First-principles data

Within r2SCAN meta-GGA, an O atom (bonded to 3 In and 1 Zn; 3.63 Å from the defect) at an O vacancy holding one H (charge +1; as H on metal; the missing O was bonded to 1 In and 3 Zn; nearest metals Zn at 2.0 Å, Zn at 2.0 Å, In at 2.4 Å, Zn at 2.4 Å and Zn at 3.2 Å) in amorphous indium-zinc oxide (1:3 In:Zn) (remark: such values missed their lab check; a learned potential made the glass) is found to have a quadrupole coupling C_Q of ¹⁷O of 3.09 MHz and a field-gradient asymmetry η of 0.82.
Within HSE06 ΔSCF on r²SCAN+rVV10 geometries, a C atom (bonded to 3 H and S) of intact adsorbed MeSO3H on monoclinic HfO₂(1̄11) hydroxylated to 2.3 bridged and 2.3 terminal OH groups/nm² (θ = 0.76 nm⁻²) (remark: not checked against measurements; at best metastable, as a reacted form is lower) is found to have a core-level C 1s binding-energy shift (relative to C bonded to 3 H and S in gaseous MeSO3H) of 0.12 eV.
Within HSE06 hybrid DFT, oxygen vacancy, amorphous InGaZnO₄, 3 K/ps cooling (168-atom model no. 2) (remark: a learned potential made the glass; not checked against measurements; the RPA puts such levels lower in energy) is found to have a transition level below conduction band (+2/0, between each charge's most stable site) of -0.26 eV.
The reaction Hf(hfac)2* + F* + Hhfac(g) → Hf(hfac)3* + HF(g) at the added Hf atom (originally bonded to 6 F) on HfF₄(100) surface with one added formula unit of HfF₄ (1.52 nm² supercell) was studied in rev-vdW-DF2//r²SCAN+rVV10 (remark: not checked against measurements; a state may be metastable; crowded by its periodic images), where its reaction energy of the ligand's uptake equals 0.62 eV.
the reaction Mo((CH3)3CN)(N(CH3)2)* → Mo((CH3)3CN)* + N(CH3)2* on Si-terminated Mo3Si(110) was studied in harmonic transition-state theory on RPBE//rev-vdW-DF2, where its log10 of the forward rate constant in s⁻¹ (200 °C) equals 1.3, its log10 of the forward rate constant in s⁻¹ (300 °C) equals 3.3, its log10 of the forward rate constant in s⁻¹ (400 °C) equals 4.7 and its log10 of the backward rate constant in s⁻¹ (300 °C, per site at unit coverages) equals 7.8.
the aqueous cleavage of the Sn-O bond of Sn(OH)3-OSn(OH)2CH3 (a cluster model of a tin-oxo resist) by HF2⁻ (with 3 extra explicit water molecules and 1 M etchant, route where the new group first attaches to the metal) was studied in ωB97M-V/SMD//B3LYP-D4 (remark: this method missed its lab check; the change with temperature is unreliable; another path, with a much lower barrier, may be taken instead; the metal has fewer neighbors than in many solids, so may react far more easily than its film; the metal may hold too few waters; ωB97M-V's barriers on metals are below measured ones; forms with a further bridge, which can be much lower, were left out), where its Gibbs energy barrier at 80 °C (largest rise from the reactants or any minimum reached first) equals 36.3 kJ/mol and its log10 of the Eyring rate per bond in s⁻¹ (80 °C, 1 mol/L of etchant) equals 7.5.
the gas-phase dissociative electron attachment e⁻ + Nb(NtBu)(OH)3 → Nb(OH)3⁻ + NtBu was studied in B2GP-PLYP-D3(BJ)//ωB97X-D3(BJ) (remark: not checked against measurements; spin-contaminated), where its thermochemical threshold energy at 0 K equals 5.75 eV.
Within r²SCAN+rVV10, PCl3 adsorbed on fluorinated α-Al2O3(0001), with 15.3 bridging F per nm² (coverage 0.73 per nm², intact) is found to have a shortest nonbonded distance from adsorbate Cl to surface F of 3.31 Å and a largest change in P-Cl bond length on adsorption of 0.003 Å.
the unimolecular decomposition of ScH₃(g) to ScH₂(g) and H(g) was studied in ωB97M-V//ωB97X-D3(BJ) (remark: not checked against measurements), where its bond dissociation energy at 0 K equals 2.99 eV.
gaseous OsO (name: osmium monoxide) was studied in PBE0-D3(BJ)//ωB97X-D3(BJ) (remark: not checked against measurements; a ground state's spin is unsure; lacks the spin-orbit correction), where its adiabatic ionization energy equals 8.65 eV, its vertical electron affinity equals 1.53 eV and its adiabatic electron affinity equals 2.04 eV.
A C-on-N substitution (CN) in β-Si₃N₄ (charge 0, spin 1/2, on the N site with 3 Si at a mean 1.73 Å, about C3h symmetry, nucleus: N with 3 Si at 1.74 Å, 2.84 Å from the atom with the most spin, mean of 2 alike) was studied in r²SCAN on HSE06 geometries, where its quadrupole coupling eQVzz/h of ¹⁴N equals -1.92 MHz and its net spin on the atom (in its Voronoi cell) equals 0.066 electrons.
Within RPBE-D3(0) on r²SCAN+rVV10 geometries, one Xe atom on free-standing graphene with a ten-atom hole (two fused rings) whose 8 rim atoms each carry one H (remark: r2SCAN+rVV10 missed its lab check on the few such cases measured; partly strain, at r2SCAN+rVV10's lattice constant) is found to have an energy relative to the free gas (at the transition state for passing through) of 0.32 eV and a barrier to pass through the sheet from its physisorption well of 0.49 eV.